With r²SCAN, we obtain for a (100)-oriented Ti$_{2}$Ag surface (space group I4/mmm, No. 139) (t$_{film}$ = 5.8 Å) a mean NN distance of 2.751 Å, a slab thickness d between the centres of the outermost atoms of 4.269 Å and a minimum distance between any two atoms of 2.684 Å.
Calculations on a substitutional zinc impurity at the silver site (ZnAg) in Rb$_{5}$AgO$_{2}$Te (space group P4/mmm, No. 123) (1 in every 4 substituted) with r²SCAN yield a cell length a of 5.673 Å, a c of 9.581 Å, a mean dopant–neighbour distance over the 2 closest atoms of 1.759 Å and a volumetric strain based on volume per atom of 0.391 %.
With r2SCAN+rVV10, we obtain for the neutral iron vacancy (VFe) in Fe$_{4}$CoPd$_{2}$Ni (space group P4/mmm, No. 123) (vs. pure elements, 32 atoms/cell) (remark: doubtful: it includes the strain energy of another functional's geometry) an E$_{form}$ of 1.63 eV.
With GGA-PBEsol, we obtain for Sr$_{3}$BeN$_{2}$O (space group P4/mmm, No. 123) a stiffness matrix element C13 of 41.60 GPa, a stiffness matrix element C33 of 181.3 GPa, a stiffness matrix element C44 of 17.35 GPa, a ν$_{H}$ of 0.306, a longitudinal sound speed in the polycrystalline material of 5.398 km s⁻¹ and a polycrystalline transverse sound velocity of 2.854 km s⁻¹.
Calculations on Na$_{2}$PdH$_{4}$ (space group I4/mmm, No. 139) with LDA (remark: doubtful: it includes the strain energy of another functional's geometry) yield a formation energy from the elements of -0.34 eV per atom.
Calculations on AuAlSeS (space group Cm) with HSE yield a ρ of 6.574 g/cc, a mean NN distance of 2.357 Å, a cell length a of 6.330 Å, a unit-cell parameter b of 10.96 Å, a c of 7.615 Å and an angle between the a and c axes of the conventional cell of 106.1 °.
With GGA-PBEsol, we obtain for the (110) surface of Rh8Ni (space group I4/mmm) (16.9 Å film) a WF of 5.25 eV.
With HSE, we obtain for a (11-20)-oriented CrRh$_{3}$ surface (space group P-6m2, No. 187) (t$_{film}$ = 4.0 Å) a WF of 4.07 eV.
Calculations on a (101)-oriented PtTe surface (space group P4$_{2}$/mmc, No. 131) (t$_{film}$ = 10.2 Å) with GGA-PBEsol (remark: doubtful) yield a mean density of states in a window of roughly ±0.2 eV centred on E$_{F}$ of 0.185 states/eV per atom.
Experimentally, GeBi4Te7 (P-3m1) has a band gap of 0.22 eV (0 K). With HSE, we obtain for GeBi$_{4}$Te$_{7}$ (space group P-3m1, No. 164) a computed width of the largest electronic gap close to E$_{F}$ of 0.904 eV and a computed HOMO-LUMO gap of 0.904 eV.
With HSE06+D3, we obtain for YSiTe$_{3}$ (space group P-31m, No. 162) a CBM effective mass of 0.42 m_e.
Calculations on a (11-20) film of Zr2Zn2GaAl (about 8 Å thick) with MS0 yield a mean density of states in a window of roughly ±0.2 eV centred on E$_{F}$ of 0.560 states/eV per atom.
Calculations on a (010) surface slab of SrYAuSe$_{3}$ (~8 Å thick, indexed on the ordered crystal's axes) with GGA-PBEsol yield a cell length a of 8.177 Å, a unit-cell parameter b of 9.281 Å, a mean NN distance of 2.633 Å and a thickness t measured between outermost atomic centres of 7.084 Å.
Calculations on FeNb2S6 (space group Cm) with PET-OMat-S+D3(BJ) (machine-learned potential) yield a Voigt–Reuss–Hill shear modulus of 27.36 GPa, a Hill Young's modulus E$_{H}$ of 70.39 GPa, a largest normal-mode wavenumber at the simulation cell's Brillouin-zone center of 410.7 1/cm and a ν$_{H}$ of 0.286.
Calculations on a (010)-oriented FeBi$_{2}$F$_{8}$ surface (space group C2/m, No. 12) (t$_{film}$ = 11.0 Å) with r2SCAN+rVV10 yield an electron affinity of 3.43 eV.
Calculations on ordered Zn$_{0.5}$Cd$_{1.5}$GaNO$_{2}$ (space group P1, No. 1) with GGA-PBEsol yield a CBM effective mass of 0.08 m_e.